TaBr₃(ads) → TaBr₂(ads) + Br(ads) on ε-TaN(101̄1) (N termination) was studied in rev-vdW-DF2, where its d(Ta–Br) at the transition state for the bond being cleaved equals 3.30 Å, its magnitude of the imaginary vibrational wavenumber at the saddle point, slab kept rigid equals 64 1/cm, its net adsorbate charge at the transition state from Bader analysis equals -0.31 e and its ZPE correction to the forward barrier equals -0.01 eV. Within rev-vdW-DF2, the reaction TaBr* + H* → Ta* + HBr* on Al-terminated Al3Ta(110) is found to have a d(Ta–Br) at the transition state for the bond being cleaved of 4.38 Å, a length of the forming Br-H bond in the transition state of 1.51 Å, a magnitude of the imaginary vibrational wavenumber at the saddle point, slab kept rigid of 12 1/cm, a net adsorbate charge at the transition state from Bader analysis of -0.62 e and a ZPE correction to the forward barrier of -0.02 eV.